HSE06 hybrid DFT run on W2MoS4Te2, neutral Te-on-S antisite (site 4 of 4) in a sheet, 27-atom cell (remark: doubtful) finished: ionization potential = 5.14 eV
HSE06 hybrid DFT run on CaCu3S3 [R-3], Ba substitutional on Ca, 1 of 8 replaced finished: density of states within about 0.4 eV of the Fermi level = 0.466 states/eV per atom
HISS run on ordered Zr0.5Ti0.5N [P-3m1] finished: density of states within about 0.4 eV of the Fermi level = 0.291 states/eV per atom
PET-MAD-S 1.6 (machine-learned potential) run on TiAl3-type InPd3 [I4/mmm], Mg substitutional on In, 1 of 8 replaced finished: substitution energy = 0.20 eV
DFT (PBEsol) run on FrLiMgTe2 [I-4m2], neutral Mg antisite on the Li site, supercell of 25 atoms finished: calculated widest gap near the Fermi level = 2.302 eV, calculated gap between filled and empty levels = 0.000 eV
r2SCAN meta-GGA run on NdScGe [I4/mmm], (001) surface, 7.9 Å film finished: work function = 2.08 eV
DFT (PBEsol) run on C3NH5Br, I substitutional on Br in a sheet, I doping level: 16.7% (remark: doubtful) finished: electron affinity = 2.99 eV
HSE06 hybrid DFT run on IrRh2Pt [P4/mmm], (110) surface, 5.7 Å film finished: calculated band gap = 0.00 eV
r2SCAN meta-GGA run on PbSnTe2(11-20) surface [R3m], 8.8 Å thin film finished: electron affinity = 3.68 eV
HSE12+SOC run on InMgZn, (11-20)-oriented slab, about 9 Å thick, with aluminum in place of the outermost indium finished: work function = 4.18 eV
r2SCAN meta-GGA run on InGa4AlP6 [Pmm2], Sn substituting for Ga (site 2 of 4), 1 in 8 finished: substitution energy = 2.08 eV
DFT-LDA run on Pd6Sb2Si(10-10) surface [P-62m], 12.1 Å thin film (remark: doubtful: it includes the strain energy of another functional's geometry) finished: surface energy = 1.17 J/m²
r2SCAN+rVV10 run on NiO3Pt [R-3] (remark: not the ground state; doubtful: it includes the strain energy of another functional's geometry) finished: energy of formation = -0.88 eV per atom
rev-vdW-DF2 run on Zr3SSe5 [P31m] finished: volume = 24.8 Å³ per atom
DFT-LDA run on Al4AsSb3 [P3m1], (11-20) surface, 4.3 Å film finished: ionization potential = 5.39 eV
DFT-LDA run on IrY3(100) surface [Pnma], 3.6 Å thin film (remark: doubtful: it includes the strain energy of another functional's geometry) finished: surface energy = 1.62 J/m²
r2SCAN+D3(BJ)-ATM run on Sc2InN [Cmcm] finished: density of states within about 0.2 eV of the Fermi level = 0.653 states/eV per atom
r2SCAN meta-GGA run on Sn2HgS3 [I4/mmm], neutral Sn-on-S antisite (next to 4 Hg and 2 Sn), 30-atom cell finished: mean outward shift of the defect site's first shell of neighbours = 0.028 Å, largest shift of a host atom = 0.331 Å
MACE-MPA-0+D3(BJ) (machine-learned potential) run on La3CuO6 [P2/m] finished: bulk modulus = 125 GPa
HSE06 hybrid DFT run on ordered In0.375Ga0.125Al0.5As [Pm], B substitutional on Al (site 2 of 4), B doping level: 25% finished: calculated widest gap near the Fermi level = 1.077 eV, calculated gap between filled and empty levels = 1.077 eV
r2SCAN meta-GGA run on InNbPt6 [P4/mmm] finished: density of states within about 0.4 eV of the Fermi level = 0.350 states/eV per atom
HSE06 hybrid DFT run on InTaO4 [Pnc2], Hg substituting for In, 1 in 4 finished: calculated widest gap near the Fermi level = 2.806 eV, calculated gap between filled and empty levels = 1.471 eV, net spin moment of the cell = 1 μB, largest spin moment on one atom = 0.263 μB
HSE06 hybrid DFT run on La6Ru2Zn [C2/m], Ga substituting for Zn, 1 in 4 finished: density of states within about 0.4 eV of the Fermi level = 0.812 states/eV per atom
DFT (PBEsol) run on HKSe3(100) surface [P-1], 12.6 Å thin film finished: ionization potential = 4.69 eV